Calculated properties

HSE06 predicts that the (110) surface of BeCdSe2 in I-42d (6.0 Å film) has a calculated minimum direct band gap of 3.189 eV. r2SCAN+rVV10 gives the neutral Fe vacancy (site 3 of 3) in Fe7Ir in #139 (32-atom cell) a DOS within ~0.4 eV of EF of 0.648 states/eV per atom, a degree of spin polarisation around EF of -47.08 %, a total magnetization of the cell of 77.97 μ_B and a maximum local spin moment of 3.032 μ_B. HSE06 predicts that CoAuSn4 in #166 has a calculated band gap of 0.00 eV. r²SCAN predicts that Zr substituting for Ca in CaCu2O3 in Pmmn (1 in 8) has a DOS within ~0.4 eV of EF of 0.301 states/eV per atom.